Computed values

| crystal | space group | case | method | remark | result |
|---|---|---|---|---|---|
| SrSn3Se4 | R3m | - | HSE | - | calculated VBM–CBM gap 0.4 eV |
| TiRh3H | Pm-3m | - | GGA-PBEsol | - | logarithmically averaged phonon energy ħω_log 22.3 meV; λ<sub>ep</sub>⟨(ħω)²⟩ 210 meV² |
| hexagonal SrBi | P6<sub>3</sub>/mmc | - | r²SCAN | only rough, in a semimetal | middle principal plasma frequency normalised by the highest 0.84 |
| orthorhombic Si<sub>5</sub>H<sub>4</sub> | Imma | - | r²SCAN+rVV10 | - | minimum CB to CB+1 separation ΔE<sub>min</sub> around the CBM 0.37 eV; closest approach in energy of the top valence band to the next lower band around the VBM 0.26 eV; absolute CBM offset between spin channels 0.00 eV; absolute VBM offset between spin channels 0.00 eV |
| hexagonal InPbBi | P-6m2 | - | r²SCAN | - | mean atomic volume 31 A^3/atom |
| trigonal Zr<sub>3</sub>Mo<sub>2</sub>TeS<sub>9</sub> | P312 | - | r²SCAN+rVV10 | - | formation energy per atom -1.4 eV per atom |
| tetragonal TaVH<sub>3</sub> | P4/nmm | - | r²SCAN | - | mean atomic volume 8 A^3/atom |
| NaCdO(OH) | Cmcm | - | r²SCAN+rVV10 | - | formation energy per atom -1.4 eV per atom |
| tetragonal SrInGaTe<sub>4</sub> | I-4 | - | HSE | - | calculated VBM–CBM gap 2.0 eV |
| tetragonal Pt<sub>5</sub>HgSe | P4/mmm | - | r²SCAN+rVV10 | - | current spin polarisation (positive for majority spin) 0.0 %; rms electron velocity at the Fermi level 4.44 10⁵ m/s; lowest plasma frequency ω<sub>p</sub> along any direction 3.38 eV; resistivity × mean free path (ρλ) 20.5 10⁻¹⁶ Ω m²; resistivity–mean free path product along the most favorable axis 20.1 10⁻¹⁶ Ω m²; ρ<sub>0λ</sub> along the worst transport axis 20.7 10⁻¹⁶ Ω m² |
| cubic LiMgAuIn | F-43m | wavelength: 633, thickness: 10 | PBEsol, for the best-conducting or the mean polarisation | - | lowest plasmon energy (best-conducting or mean polarization) 1.79 eV |
| trigonal CaBe<sub>2</sub>P<sub>2</sub> | P-3m1 | - | r²SCAN+rVV10 | - | total (electronic + ionic) dielectric constant 14 |
| monoclinic Dy<sub>5</sub>S<sub>6</sub> | C2/m | - | r²SCAN | - | optical transmission window width above the lowest-energy plasmon 1.09 eV; hyperbolic window width ΔE 0.00 eV; C* 58; lightness L* 54; CIELAB a* 41; b* color value (+ yellow, − blue) 41 |
| SrAgBr | P4/nmm | - | vdW-DF3-opt2 | - | magnetization M 0.0 Bohr magnetons per atom |
| monoclinic Rb<sub>3</sub>P<sub>4</sub>F<sub>3</sub> | P2/m | - | r²SCAN+rVV10 | - | calculated Kane energy at the minimum direct band gap 2.20 eV |
| cubic Na<sub>2</sub>AuTl | Fm-3m | - | r²SCAN | - | volumetric mass density 7.95 g/cm^3; energy above the lowest-energy combination of other phases 92 meV/atom; total density of states (TDOS) at E<sub>F</sub> 0.40 per eV per atom |
| orthorhombic strontium hydride fluoride | Pnma | - | optB86b-vdW | - | magnetization M 0.0 Bohr magnetons per atom |
| CdBF4 | C2/m | - | r²SCAN, on the structure from r²SCAN, of the electrons alone, at long wavelengths | - | index of refraction computed with r²SCAN 1.556; optical birefringence from the r2SCAN functional 0.119 |
| rhombohedral Ag<sub>3</sub>AuO<sub>2</sub> | R-3m | - | r²SCAN | - | volumetric mass density 8.59 g/cm^3; energy above the lowest-energy combination of other phases 14 meV/atom |
| Ba3B2N4 | Pnna | - | r²SCAN | - | volumetric mass density 6.04 g/cm^3; energy above the lowest-energy combination of other phases 504 meV/atom; cohesive energy per atom 4.90 eV per atom |
| trigonal Cs<sub>2</sub>LiBiBr<sub>6</sub> | P-3m1 | - | HSE | - | calculated smallest valence-to-conduction band separation at the same k-point 4.17 eV |
| orthorhombic ScBeZn | Imma | - | GGA-PBE | - | mean atomic volume 15 A^3/atom |
| Na2HgSiTe4 | I-42m | - | HSE | - | calculated VBM–CBM gap 1.1 eV |
| rhombohedral Na<sub>5</sub>Si(PO<sub>4</sub>)<sub>3</sub> | R3c | - | GGA-PBEsol | - | mean atomic volume 11 A^3/atom |